{"compound": "VWGe2Si2", "space_group": "P4mm", "method": "HSE03+SOC", "density of states within about 0.2 eV of the Fermi level [states/eV per atom]": 0.269}